According to LAK with a full core hole on r2SCAN geometries, the mean spectrum of 8 random O atoms in a-InGaZnO<sub>4</sub> (low density, 4.75 g/cc) (defect-free, quenched sample 3, 1 eV broadening, energy scale calibrated to ZnO's measured peak) (remark: such values missed their lab check; a learned potential made the glass) has an onset of the O K-edge absorption (where the cross-section reaches 0.25 Mb) of 531.74 eV, a centroid of the O K-edge absorption (over 528 to 548 eV) of 538.50 eV and a peak energy of the O K-edge absorption (the only peak) of 534.6 eV.